First-principles data

The band of the Hf-Cl stretch of Cl bonded to Hf (the lower in wavenumber of 2 such; one mode per cell) at the reacting site after the step N-H* + HfCl4 → N-HfCl3* + HCl on aminated monoclinic HfO2(001), with 3.8 bridging NH2 and 3.8 bridging OH per nm² (1.1 nm² cell) was studied in DFT (PBEsol) (remark: such values missed their lab check in r2SCAN+rVV10; the product may have lower forms; less sure, as it couples to atoms that were held), where its ν̃_harm equals 318 1/cm.

Within r2SCAN meta-GGA, the B–Mn complex (B_Ga–Mn_Ga) in wurtzite GaN (space group P6_3mc, No. 186) (charge +1, C1 symmetry, local vibrational mode: the 8th highest of 10, in a phonon gap) (remark: its lab check passed, but had no case like this) is found to have a ν_harm of 469 1/cm and an ω_harm (defect B: ¹¹B → ¹⁰B) of 473 1/cm.